| crystal | case | theory | remark | ΔE of dissociation at 0 K [eV] |
|---|---|---|---|---|
| gas-phase dissociation CMe2⁺ → CMe⁺ + CH3 | - | ωB97M-V//ωB97X-D3(BJ) | not checked against measurements | 4.37 |
| gas-phase dissociation Hf(NMe2)2(OMe)⁺ → Hf(NMe2)(OMe) + NMe2⁺ | - | ωB97M-V//ωB97X-D3(BJ) | not checked against measurements; a ground state's spin is unsure; the ion is taken intact, though it has a lower isomer | 7.00 |
| gas-phase dissociation ZrCl4(C2H4)⁺ (in loosely held pieces) → ZrCl4 + C2H4⁺ | - | ωB97M-V//ωB97X-D3(BJ) | not checked against measurements; DFT may falsely share the charge between the ion's pieces | 0.70 |
| the gas-phase dissociation TeBr3⁺ → TeBr2⁺ + Br | - | ωB97M-V//ωB97X-D3(BJ) | not checked against measurements | 1.97 |
| the gas-phase dissociation SiS⁺ → Si + S⁺ | - | ωB97M-V//ωB97X-D3(BJ) | not checked against measurements | 6.57 |
| reaction SiCl(NCO)⁺(g) → Si(NCO)(g) + Cl⁺(g) | - | ωB97M-V//ωB97X-D3(BJ) | not checked against measurements | 8.15 |
| the gas-phase dissociation MoO2HCl⁻ → MoO2Cl⁻ + H | - | ωB97M-V//ωB97X-D3(BJ) | not checked against measurements; a ground state's spin is unsure | 2.94 |
| gas-phase dissociation Hacnac⁺ → CH3NHC(CH3)CHCO + CH3⁺ | parent molecule: 4-methylamino-3-penten-2-one | ωB97M-V//ωB97X-D3(BJ) | not checked against measurements | 5.82 |
| gas-phase dissociation Si(OMe)3(OAc)⁻ → Si(OMe)2(OAc) + OCH3⁻ | - | ωB97M-V//ωB97X-D3(BJ) | not checked against measurements; the ion is at best metastable | 3.08 |
| the gas-phase dissociation BBr3(py)⁺ → BBr3 + pyridine⁺ | py: pyridine | ωB97M-V//ωB97X-D3(BJ) | not checked against measurements | 1.68 |
| gas-phase dissociation Ru(allyl)2(CO)⁺ → Ru(allyl)2 + CO⁺ | - | ωB97M-V//ωB97X-D3(BJ) | not checked against measurements; a ground state's spin is unsure | 9.15 |
| gas-phase Ta–S bond cleavage in TaS⁻ yielding Ta⁻ + S | - | ωB97M-V//ωB97X-D3(BJ) | not checked against measurements; includes a large, rough spin-orbit shift; spin-contaminated; an atom's spin-orbit lowering may be too small | 6.61 |
| gas-phase dissociation Mo(NtBu)Br⁺ → MoBr⁺ + NtBu | - | ωB97M-V//ωB97X-D3(BJ) | not checked against measurements | 5.13 |
| RuOCl⁻(g) → RuO⁻(g) + Cl(g) | - | ωB97M-V//ωB97X-D3(BJ) | not checked against measurements | 4.85 |
| ZrCl(NH2)2⁻(g) → Zr(NH2)2(g) + Cl⁻(g) | - | ωB97M-V//ωB97X-D3(BJ) | not checked against measurements; a ground state's spin is unsure; spin-contaminated | 2.36 |
| gas-phase dissociation cod⁺ → C8H11⁺ (SMILES [CH]1/C=C\CC/C=C\C1) + H | parent molecule: 1,5-cyclooctadiene | ωB97M-V//ωB97X-D3(BJ) | not checked against measurements | 1.82 |